HSE06 predicts that the Zr4Al (001) surface (space group I4/m, no. 87) (6.4 Å thick film) has a D(E) averaged from about 0.2 eV below to about 0.2 eV above E_F of 0.797 states/eV per atom.
r²SCAN+rVV10 predicts that the (10-10) surface of SrIn5 (space group P6/mmm) (9.0 Å film) has a D(E) averaged from about 0.2 eV below to about 0.2 eV above E_F of 0.451 states/eV per atom.
HSE06 predicts that a (001) film of FeAs (about 9 Å thick, with P for the outermost As) has a D(E) averaged from about 0.2 eV below to about 0.2 eV above E_F of 0.289 states/eV per atom, a DOS spin polarization near E_F of 0.34 % and a largest on-site spin moment of 2.755 Bohr magnetons.
r2SCAN predicts that Hf2AlN MAX phase (space group P6_3/mmc, no. 194) has a D(E) averaged from about 0.2 eV below to about 0.2 eV above E_F of 0.333 states/eV per atom.
vdW-DF2 gives the (001) surface of Ta5Ru6Cu (space group Immm) (19.7 Å film) a D(E) averaged from about 0.2 eV below to about 0.2 eV above E_F of 0.605 states/eV per atom.
HSE12s gives the (100) surface of U2W (space group I4/mmm) (8.5 Å film) a D(E) averaged from about 0.2 eV below to about 0.2 eV above E_F of 0.906 states/eV per atom.
rev-vdW-DF2 predicts that the Ti3Ir2Zn3 (10-10) surface (space group P-62m, no. 189) (6.0 Å thick film) has a D(E) averaged from about 0.2 eV below to about 0.2 eV above E_F of 0.818 states/eV per atom.
LDA gives the (11-20) surface of Hf2CSi (space group P63/mmc) (4.9 Å film) a D(E) averaged from about 0.2 eV below to about 0.2 eV above E_F of 0.702 states/eV per atom.